According to a mean-field microkinetic model on RPBE//rev-vdW-DF2 (worse than guessing on published processes), Rh deposition on a Rh(111) substrate by thermal ALD with sequential exposures to Rh(C5H5)(1,3-C4H6) and H2 (doses: 10 Pa for 2 s then 100 Pa for 10 s, with 5 s purges) (remark: this model missed its lab check; the precursor already loosens a ligand as it lands; the model has no sink for the precursor's carbon, so any that stays limits growth; no sign that the precursor is stable) has a highest temperature of the ALD window (scanned from 50 to 400 °C) of 75 °C.
At the a mean-field microkinetic model on optB88-vdW//rev-vdW-DF2 (worse than guessing on published processes) level, plasma-free ALD of Ru metal on Ru(0001) by successive pulses of RuOF4, HI and H2 (doses: 10 Pa for 2 s then 100 Pa for 10 s then 100 Pa for 10 s, with 5 s purges) (remark: this model missed its lab check; depends on steps whose barriers are unknown; the window has gaps) shows a highest temperature of the ALD window (scanned from 50 to 400 °C) of 400 °C.